Calculated properties

r²SCAN+rVV10 gives m-phase Hf0.5Zr0.5O2 (P21/c), La dopant at 6.25% of cation sites, O vacancies at 1.56% (charge-compensating) and 1.56% (uncompensated) of O sites (fully relaxed, single Hf15Zr15La2O62 SQS) (remark: the gap is narrow, which makes responses unsure) an effective polar vibrational mode frequency of 333 cm⁻¹.